orthorhombic VPt5 (space group Cmmm, #65) by r2SCAN -> magnetisation μ0M 0.16 T, spin polarisation at the Fermi level 28 %
MgRhPd14 (space group Amm2) by r2SCAN -> magnetisation μ0M 0.29 T, spin polarisation at the Fermi level -57 %